{"formula": "CoRh4", "sg": "I4/m", "xc": "vdW-DF-C09", "net moment [μB per atom]": 0.40}
{"formula": "RuCo3NiAg3", "sg": "P1", "xc": "GGA-PBEsol", "net moment [μB per atom]": 0.75}
{"formula": "LaCmCl6", "sg": "P-6", "xc": "r²SCAN", "net moment [μB per atom]": 0.88}
{"formula": "FeReP", "case": "slab cut parallel to the (010) plane, slab thickness of about 8 Å", "xc": "GGA-PBEsol", "net moment [μB per atom]": 0.27}
{"formula": "PdRhFe", "sg": "P4/nmm", "xc": "HSE", "net moment [μB per atom]": 1.55}
{"formula": "NaCuF3", "sg": "Pnma", "xc": "SOGGA", "net moment [μB per atom]": 0.00}
{"formula": "AlCrSe3", "sg": "P21/m", "case": "nanosheet, 1L", "xc": "HISS", "net moment [μB per atom]": 0.60}
{"formula": "FePt", "sg": "Pmma", "xc": "r²SCAN", "net moment [μB per atom]": 1.77, "observed": "FePt (L1_0, P4/mmm): saturation moment per atom = 1.7 μB (approximate value, magnetometry)"}
{"formula": "CaMnNiP2", "sg": "I-4m2", "case": "(100) surface, 5.7 Å film", "xc": "r²SCAN", "net moment [μB per atom]": 0.53}
{"formula": "CsVI3", "sg": "P63/mmc", "xc": "GGA-PBEsol", "remark": "not the ground state", "net moment [μB per atom]": 0.60}
{"formula": "PtCo (110) surface", "sg": "P4/nmm", "case": "film 7.6 angstroms in thickness", "xc": "GGA-PBEsol", "net moment [μB per atom]": 1.06}
{"formula": "Pd3Co3Fe2 (11-20) surface", "sg": "P3m1", "case": "film 4.0 angstroms in thickness", "xc": "HISS", "net moment [μB per atom]": 1.68}
{"formula": "VW2Si6", "sg": "Immm", "case": "(010) surface, 3.9 Å film", "xc": "r²SCAN+rVV10", "net moment [μB per atom]": 0.23}
{"formula": "Fe2Co3", "sg": "R-3m", "xc": "LDA", "remark": "not the ground state", "net moment [μB per atom]": 1.56}
{"formula": "Pt6MnMg5", "sg": "Immm", "xc": "GGA-PBEsol", "net moment [μB per atom]": 0.36}
{"formula": "RuFe2Al3", "sg": "P4/mmm", "case": "(110) surface, 6.2 Å film", "xc": "GGA-PBEsol", "net moment [μB per atom]": 0.61}
{"formula": "CuCoRu", "sg": "P-3m1", "xc": "GGA-PBEsol", "net moment [μB per atom]": 0.48}
{"formula": "Pd2CeSi2", "case": "slab cut parallel to the (100) plane, thickness ≈ 8 Å, La substituted for the outermost Ce", "xc": "HSE", "net moment [μB per atom]": 0.11}
{"formula": "MnTiSe4", "sg": "C2/m", "case": "nanosheet, 1L", "xc": "rev-vdW-DF2", "net moment [μB per atom]": 0.42}
{"formula": "GaFe5V4 (110) surface", "sg": "P4/mmm", "case": "film 4.0 angstroms in thickness", "xc": "LDA", "remark": "doubtful", "net moment [μB per atom]": 0.19}
{"formula": "Sc2Mn2Ga2C", "sg": "C2/m", "case": "(100) surface, 8.7 Å film", "xc": "GGA-PBEsol", "remark": "doubtful", "net moment [μB per atom]": 0.37}
{"formula": "InNi3 (311) surface", "sg": "Pm-3m", "case": "film 4.4 angstroms in thickness", "xc": "GGA-PBEsol", "net moment [μB per atom]": 0.23}
{"formula": "Pd5Fe3 (110) surface", "sg": "P4/mmm", "case": "film 3.8 angstroms in thickness", "xc": "HSEsol", "net moment [μB per atom]": 1.52}
{"formula": "rhombohedral DyOF", "xc": "WC", "net moment [μB per atom]": 1.67}